DFT results

Crystal & Space group & System & Functional & Remark & Result & measured \\
\hline
CdI2-type SnSe$_{2}$ & - & uniaxially strained by +1.5% along [1-100] & HSE06+D3(BJ) & - & theoretical band-gap energy 1.22 eV & unstrained SnSe2 (P-3m1): band gap 1.0 eV \\
cubic Ti$_{2}$TaGe & Fm-3m & - & PBEsol & - & elastic stiffness c44 86.26 GPa; ħω_p (directional average) 4.013 eV; product of resistivity and electron mean free path, averaged over directions 11.17 10⁻¹⁶ Ω m²; Poisson's ratio from the Hill-averaged bulk and shear moduli 0.341; polycrystalline longitudinal elastic wave velocity v$_{l}$ 5.043 km s⁻¹; speed of sound (shear waves, polycrystal) 2.478 km s⁻¹ & - \\
tetragonal GaAl$_{4}$N$_{5}$ & I-4 & - & HSE06 & - & theoretical band-gap energy 4.61 eV & - \\
Cd4SSeTe2 & P3m1 & - & PBEsol+D3(BJ) & - & mean atomic volume 28.9 Å3/atom & - \\
monoclinic PbSnTeSe & P2$_{1}$/m & +2.4% shear, axes [100] and [010] & PBEsol & without LO-TO splitting & maximum zone-center phonon frequency (no LO-TO splitting) 124 1/cm & - \\
orthorhombic NbAuLi & Cmme & - & HSE06 & - & formation enthalpy -0.22 eV atom⁻¹ & - \\
tetragonal PrMnSi & P4/nmm & - & SevenNet-0 (machine-learned potential) & doubtful: it relaxed to a cell whose proportions differ from the given one's by over 8% & mean atomic volume 20.5 Å3/atom & - \\
Ba4N2HBr & R-3m & -0.75% biaxial strain in the (0001) plane & HSE06 & - & theoretical band-gap energy 1.99 eV & - \\
cubic MgNbIrNi & F-43m & - & PBEsol & - & mean density of states in a window of roughly ±0.2 eV centred on E$_{F}$ 0.811 states/eV per atom; average band velocity magnitude at E$_{F}$ 3.295 10⁵ m/s; isotropic shear modulus μ (Hill approximation) 46.66 GPa; Hill-averaged Young's modulus 129.5 GPa; elastic stiffness c11 212.6 GPa; elastic stiffness c12 181.9 GPa & - \\
hexagonal FeNi$_{5}$ & P-62m & - & MACE-MPA-0 (machine-learned potential) & - & isotropic shear modulus μ (Hill approximation) 86.95 GPa; Hill-averaged Young's modulus 227.7 GPa; elastic stiffness c11 328.5 GPa; elastic stiffness c12 157.6 GPa; elastic stiffness c13 111.4 GPa; elastic stiffness c33 375.6 GPa & - \\
cubic Sr$_{6}$GeO$_{8}$ & Fm-3m & - & r2SCAN & - & mean atomic volume 16.8 Å3/atom & - \\
monoclinic KZnHgAlS$_{4}$ & C2 & - & r2SCAN+D3(BJ)+SOC & - & mean atomic volume 23.1 Å3/atom & - \\
Hg₂SSe₄TeZn₄ & C2, no. 5 & - & PBEsol & - & effective mass of electrons 0.04 m_e & - \\
AcZn2PN4 & I-42m & +1.5% biaxial strain in the (100) plane & PBEsol & - & lowest zone-center optical phonon frequency (negative if imaginary) 140.8 1/cm; average ε$_{∞}$ 6.790; zero-frequency electronic refractive index (directional average) 2.606 & - \\
monoclinic Cs$_{3}$Rb$_{3}$Cl$_{2}$Br$_{4}$ & C2 & - & vdW-DF2 & - & mean atomic volume 44.5 Å3/atom & - \\
rhombohedral NaBiSe$_{2}$ & R3m & - & PBEsol & doubtful; without LO-TO splitting & maximum zone-center phonon frequency (no LO-TO splitting) 175 1/cm & - \\
orthorhombic MgPb$_{2}$Sn$_{2}$S$_{5}$ & Imm2 & same cell size and shape as MgPb$_{2}$Sn$_{2}$Se$_{5}$ & r2SCAN & doubtful: the cells may differ in a second way, such as a distortion that only some of them made, so their differences needn't come from the stated change & lowest zone-center optical phonon frequency (negative if imaginary) -144.0 1/cm & - \\
tetragonal NaCuAsO$_{4}$ & I-4 & - & MACE-MPA-0 (machine-learned potential) & - & lowest zone-center optical phonon frequency (negative if imaginary) 80.41 1/cm & - \\
monoclinic Ga$_{3}$Al$_{2}$Bi$_{3}$Sb$_{2}$ & C2 & biaxially strained by +2.4% in the (001) plane & r2SCAN & - & longest center-to-vertex distance in the Ga coordination polyhedron 2.780 Å; ε$_{⊥}$ (normal to the (001) plane) -1.755 % & - \\
monoclinic Cd$_{2}$Sn$_{2}$P$_{3}$Sb & C2 & biaxially strained by +1.5% in the (010) plane & PBEsol & without LO-TO splitting & maximum zone-center phonon frequency (no LO-TO splitting) 316 1/cm & - \\
rhombohedral Hg$_{7}$S$_{5}$Te$_{2}$ & R3m & - & HSE06 & - & theoretical band-gap energy 0.00 eV & - \\
tetragonal Ti$_{2}$ZrZn & P4mm & - & LDA & - & formation enthalpy -0.12 eV atom⁻¹ & - \\
trigonal Sn$_{7}$Ge$_{3}$PbSi & P3m1 & - & PBEsol & - & mean density of states in a window of roughly ±0.4 eV centred on E$_{F}$ 0.111 states/eV per atom & - \\
rhombohedral Sb$_{4}$Se$_{3}$ & R-3m & - & optPBE-vdW & - & mean atomic volume 29.8 Å3/atom & - \\